DFT results

We ran r²SCAN on sodium technetium oxide (NaTc3O9) (P-3m1) and found that its ρ is 4.79 g/cc, its ΔE vs. competing phases is 66 meV atom⁻¹, its E_coh per atom is 5.08 eV/atom and its density of states at the Fermi level is 0.27 per eV per atom.
When intermetallic Sc2Zr2MoTc7 (R3m) is calculated with r²SCAN, the ρ is 8.55 g/cc, the ΔE vs. competing phases is 28 meV atom⁻¹, the E_coh per atom is 6.04 eV/atom and the density of states at the Fermi level is 0.95 per eV per atom.
When titanium molybdenum tin carbide (Ti2Mo2SnC3) (P3m1) is calculated with PBEsol, at 300 K with vibrations, the mean atomic volume at room temperature from the PBEsol functional with lattice vibrations is 12.12 Å3/atom.
We ran r2SCAN+rVV10 on HfGeAs2Te6 (Cm) (spin polarization neglected) and found that its ρ is 6.48 g/cc and its E_coh per atom is 3.47 eV/atom.
When LiH2PO4 (Pna21) is calculated with HSE, the computed band gap is 7.55 eV.
When potassium magnesium indium phosphide (KMg2InP) (P4/nmm) is calculated with r2SCAN+rVV10, the ρ is 3.28 g/cc, the ΔE vs. competing phases is 87 meV atom⁻¹, the E_coh per atom is 2.62 eV/atom and the density of states at the Fermi level is 0.23 per eV per atom.
We ran GGA-PBEsol on calcium copper silicide (CaCu2Si2) (I4/mmm) and found that its smallest principal value of the phonon-limited resistivity tensor at room temperature is 6.65 μΩ·cm, its ratio of the largest to the smallest principal resistivity is 1.45, its Ziman resistivity ρe-ph at T = 77 K is 1.05 μΩ·cm, its temperature coefficient of the phonon-limited resistivity at room temperature is 0.39 % per K, its Drude scattering time τ at room temperature is 16.6 fs and its unscreened plasma energy ħω_p calculated with the PBEsol functional is 5.92 eV.
We ran r2SCAN+rVV10 on In2SiS3 (P-1) and found that its average volume per atom is 25.1 Å3/atom.
When ArBiCl3 (R3m) is calculated with r2SCAN+rVV10, the ΔHf is -0.93 eV/atom.
When sodium barium phosphide (Na4BaP2) (R-3m) is calculated with HSE, the computed Eg^dir is 1.62 eV.
We ran GGA-PBEsol on palladium platinum phosphide (Pd3Pt5P) (Cmcm) and found that its ρ is 16.68 g/cc and its density of states at the Fermi level is 0.93 per eV per atom.
When lithium platinum antimonide (LiPt2Sb) (Fm-3m) is calculated with r²SCAN, the average volume per atom is 15.9 Å3/atom.
We ran PBEsol with the coupling to phonons on intermetallic Re3Tc (Pm-3m) and found that its γ is 17.50 mJ/(mol K²).
When platinum zinc germanide (PtZnGe) (F-43m) is calculated with r²SCAN, the ρ is 10.68 g/cc, the ΔE vs. competing phases is 31 meV atom⁻¹, the E_coh per atom is 4.07 eV/atom and the density of states at the Fermi level is 0.39 per eV per atom.
We ran r²SCAN on thallium lead fluoride (TlPbF3) (R3c) and found that its ΔHf is -2.26 eV/atom.
When Ba2LaAlO5 (Fmmm) is calculated with r²SCAN, the average volume per atom is 15.8 Å3/atom.
We ran r2SCAN with spin-orbit coupling on lead niobium oxide (PbNb2O6) (C2/c) and found that its r2SCAN spin splitting at the valence band maximum is 0.000 meV, its αR (VBM, r2SCAN) is 0.00 eV Å, its r²SCAN spin-splitting energy ΔE at the CBM is 0.000 meV, its αR (CBM, r2SCAN) is 0.00 eV Å and its r2SCAN VBM valley splitting is 0.000 meV.
We ran r²SCAN on Mg2Zr2Se2S3 (P-3m1) and found that its net magnetization is 0.00 μB per atom.
When intermetallic LiInGa (Pnma) is calculated with r²SCAN, the width of the hyperbolic energy window is 0.00 eV, the CIELAB chroma is 4, the L* is 83, the a* is 3, the b* (yellowness/blueness) is -3 and the smallest principal plasma frequency ħω_p is 3.23 eV.
When cesium lead antimonide (CsPbSb) (Imm2) is calculated with r²SCAN, the net magnetization is 0.00 μB per atom.
When L12 Cu3Al (Pm-3m) (wavelength: 800, thickness: 10) is calculated with PBEsol, from the optical spectrum, the Drude plasma energy ħω_p is 8.87 eV.
When InOI (Pmmn) is calculated with DD-r2SCANH with spin-orbit coupling, the computed band gap is 2.52 eV.
We ran r²SCAN on ThMn2Si2 (I4/mmm) and found that its Fermi velocity (RMS average) is 3.32 10⁵ m/s and its majority-minus-minority spin difference in the squared Drude plasma frequency Δ(ω_p²) is 0.0 eV².
We ran r2SCAN, static, by perturbation theory on TlSnIF2 (Cm) and found that its static Kurtz–Perry effective NLO coefficient dKP is 6.79 pm/V and its maximum co-polarised NLO coefficient d in the static limit is 11.67 pm/V.